{"formula": "Co₆TaMg", "sg": "P4/mmm", "xc": "HSE06", "remark": "doubtful: the run may have ended in a false, metastable or unconverged electronic or spin state", "lowest optical phonon at the zone centre (negative if imaginary) [cm⁻¹]": -464.2}
{"formula": "CsBiSSe", "sg": "R3m", "case": "-1.6% biaxial strain in the (0001) plane", "xc": "r2SCAN", "volume [Å³/atom]": 31.8}
{"formula": "TaMnAu6", "sg": "C2/m", "xc": "LDA", "net moment [μB/atom]": 0.52}
{"formula": "Al₅P₂AsSb₂", "sg": "I-4m2", "xc": "HSE06", "computed band gap [eV]": 1.41}
{"formula": "CrB₃", "sg": "R-3m", "xc": "r2SCAN", "density [g/cm³]": 4.436, "mean distance to the nearest neighbour [Å]": 1.827, "lattice constant a [Å]": 5.127, "lattice constant c [Å]": 8.327, "mean distance from the Cr site to its 12 nearest neighbours [Å]": 2.202}
{"formula": "RuCu₈", "sg": "I4/mmm", "xc": "MACE-MPA-0 (machine-learned potential)", "volume [Å³/atom]": 12.3}
{"formula": "MgAuSb", "sg": "F-43m", "case": "+2% biaxial strain in the (001) plane, other dimensions held", "xc": "TM", "density of states within about 0.2 eV of the Fermi level [states/eV per atom]": 0.184, "mean Fermi velocity [10⁵ m/s]": 6.689, "energy relative to the unstrained cell [meV/atom]": 9.060, "mean in-plane stress, positive in tension [GPa]": 3.117}
{"formula": "MnTa₄", "sg": "I4/m", "xc": "PBEsol", "volume [Å³/atom]": 16.3}
{"formula": "α-Mg", "case": "+2% biaxial strain in the (0001) plane", "xc": "EAM (force field)", "energy relative to the unstrained cell [meV/atom]": 5.053, "mean in-plane stress, positive in tension [GPa]": 1.740}
{"formula": "Ga2Al5As2Sb5", "sg": "R3m", "xc": "HSE06", "computed smallest direct gap [eV]": 0.943}
{"formula": "NiRu₂Si₂", "sg": "I4mm", "xc": "PBEsol", "remark": "doubtful: the average over energy may be far from the value at the Fermi level itself, and can even change the other way", "density of states within about 0.2 eV of the Fermi level [states/eV per atom]": 0.799}
{"formula": "In₅FeY₃", "sg": "P-62m", "xc": "PBEsol", "remark": "not the ground state", "energy of formation [eV/atom]": -0.41}